Computed values

r²SCAN+rVV10 run on non-crystalline Sb15Te85 (remark: a learned potential made the glass; this method failed its lab check; its conductivities tend to be low) finished: κ_AF(300 K) = 0.151 W m-1 K-1, 300 K thermal diffusivity = 0.133 mm²/s
r²SCAN+rVV10 run on non-crystalline (Ta2O5)0.55(GeO2)0.078(TeO2)0.372 (remark: a learned potential made the glass; this method failed its lab check; its conductivities tend to be low) finished: κ_AF(300 K) = 0.610 W m-1 K-1, 300 K thermal diffusivity = 0.286 mm²/s
r²SCAN+rVV10 run on amorphous Sn54In46 oxide (remark: a learned potential made the glass; this method failed its lab check; its conductivities tend to be low) finished: κ_AF(300 K) = 0.803 W m-1 K-1, 300 K thermal diffusivity = 0.326 mm²/s
r²SCAN+rVV10 run on amorphous In70Sn30 oxide (remark: a learned potential made the glass; this method failed its lab check; its conductivities tend to be low) finished: κ_AF(300 K) = 0.749 W m-1 K-1, 300 K thermal diffusivity = 0.307 mm²/s
r²SCAN+rVV10 run on amorphous Si66Ca34 oxynitride with 19% N (remark: a learned potential made the glass; this method failed its lab check; its conductivities tend to be low) finished: κ_AF(300 K) = 0.880 W m-1 K-1, 300 K thermal diffusivity = 0.434 mm²/s
r²SCAN+rVV10 run on non-crystalline Ge20Sb27Se53 (remark: a learned potential made the glass; this method failed its lab check; its conductivities tend to be low) finished: κ_AF(300 K) = 0.155 W m-1 K-1, 300 K thermal diffusivity = 0.116 mm²/s
r²SCAN+rVV10 run on non-crystalline Si51.2N48.8 (at.%, mass density 3.1 g cm⁻³) (remark: a learned potential made the glass; this method failed its lab check; its conductivities tend to be low) finished: κ_AF(300 K) = 1.29 W m-1 K-1, 300 K thermal diffusivity = 0.603 mm²/s
r²SCAN+rVV10 run on non-crystalline (HfO2)0.444(SiO2)0.254(ZrO2)0.243(Al2O3)0.058 (remark: a learned potential made the glass; this method failed its lab check; its conductivities tend to be low) finished: κ_AF(300 K) = 0.765 W m-1 K-1, 300 K thermal diffusivity = 0.328 mm²/s